Simulation summary

compound, system, theory, remark, "Ga 2p3/2 core-level binding energy (CLBE, from the surface's pre-adsorption vacuum level, aligned to one measured peak) [eV]"
clean (010) surface of β-Ga2O3, "surface Ga atom (bonded to 3 O, and to Cl of the adsorbate; 0.1 Å above the adsorbate-free surface's top heavy atom; one of 2 alike) beside the adsorbed product of the step TiCl4 → TiCl3* + Cl*, adsorbed at an areal density of 0.73/nm²", PBEsol ΔSCF on r²SCAN+rVV10 geometries, "its lab check passed, but had no case like this; the surface is metastable, as it has a lower form; its calibration, in a metal, may not carry over; the product may have lower forms", 1122.98